Calculated properties

LAK on r2SCAN geometries gives a Ga atom (with a share of the trapped electrons; neighbours O at 1.82, 1.85 and 1.88 Å; nearest metal In at 2.65 Å; 1.9 Å from the defect) at an O vacancy holding one H (charge -1; as H on metal; the missing O was bonded to 2 In and 1 Ga; nearest metals Ga at 1.9 Å, In at 2.0 Å, In at 2.2 Å, Zn at 3.3 Å and Zn at 3.4 Å) in low-density a-InGaZnO<sub>4</sub> model with ρ = 4.75 g·cm⁻³ (remark: such values missed their lab check; a learned potential made the glass; the structure isn't a minimum in HSE06; metals trap two of the electrons, and in HSE06 such forms are almost never as stable as charge +1) a C_Q(⁷¹Ga) of 11.5 MHz and an asymmetry parameter η of the electric field gradient tensor of 0.55.